Computed values

K2Mo2O7 (P-1) | PBE+U (remark: of the electrons alone, at long wavelengths) | n 1.77 | Δn 0.224
tetragonal Ba2TbNbO6 (I4/m, no. 87) | LDA (remark: of the electrons alone, at long wavelengths) | n 2.22 | Δn 0.0248